Computed values

Compound, Symmetry, Case, Method, Remark, Result
Ca3Pd2Au7, C2/m, -, BEEF-vdW, -, DOS within ~0.4 eV of E_F 0.380 states/eV per atom
L12 CrPt3, Pm-3m, "Co substituting for Pt, 1 in 24", PBEsol, doubtful, DOS within ~0.4 eV of E_F 1.043 states/eV per atom; spin polarization P close to the Fermi level 65.42 %; total spin moment per cell 18.66 μB; largest local magnetic moment (spin contribution) 2.772 μB
Co3Ni3GeSi5, Pmm2, -, r2SCAN, -, DOS within ~0.4 eV of E_F 0.290 states/eV per atom; spin polarization P close to the Fermi level -32.63 %; largest local magnetic moment (spin contribution) 0.693 μB
Hf4Ti4C5, R3m, "silicon substituting for carbon (site 3 of 3), 1 of 10 replaced", PBEsol, -, DOS within ~0.4 eV of E_F 0.501 states/eV per atom
Ti2Al5, I4/mmm, "neutral aluminum antisite on the titanium site, cell size N_atoms = 35", TPSS, -, DOS within ~0.4 eV of E_F 0.650 states/eV per atom
ScHfRhZn, P4mm, "indium substituting for zinc, 1 of 8 replaced", MS0, -, DOS within ~0.4 eV of E_F 0.603 states/eV per atom
Sr2NiCuSb2, P-6m2, "cobalt substituting for nickel, 1 of 4 replaced", vdW-DF2, doubtful, DOS within ~0.4 eV of E_F 0.476 states/eV per atom
Mg3Sc4Se8, C2/m, "tin substituting for magnesium (site 1 of 2), 1 of 6 replaced", LDA, -, DOS within ~0.4 eV of E_F 0.342 states/eV per atom
HfCo2Al, Fm-3m, "Ta substituting for Hf, 1 in 8", r2SCAN, -, DOS within ~0.4 eV of E_F 0.339 states/eV per atom; spin polarization P close to the Fermi level 78.24 %; total spin moment per cell 9 μB; largest local magnetic moment (spin contribution) 0.831 μB
TaMo7, P4/mmm, -, r²SCAN+SOC, -, DOS within ~0.4 eV of E_F 0.487 states/eV per atom
Hf2RhAu3, P4mm, "manganese substituting for hafnium (next to 6 Au and 4 Rh), 1 of 8 replaced", r²SCAN+rVV10, -, DOS within ~0.4 eV of E_F 0.436 states/eV per atom; spin polarization P close to the Fermi level 7.89 %; total spin moment per cell 4.396 μB; largest local magnetic moment (spin contribution) 4.252 μB
LaZnIn, C2/m, -, WC, -, DOS within ~0.4 eV of E_F 0.657 states/eV per atom